Computed values

1. W vacancy in C11b-WSi2(101) (Si termination), ideal cut, lowest-energy termination: r2SCAN meta-GGA (remark: not checked against measurements; its lowest form is Si vacancy plus Si on W's site; a lower path may exist; a lower form of the defect may exist; may depend on the cell's size; may not be converged with the cell's size; uses lower magnetic states in which it wasn't relaxed; this ideal face wouldn't be stable in equilibrium) hTST prefactor for jumps in the [010] direction 480 THz, imaginary frequency at the top of the migration barrier along [010], given as a positive number 1.8 THz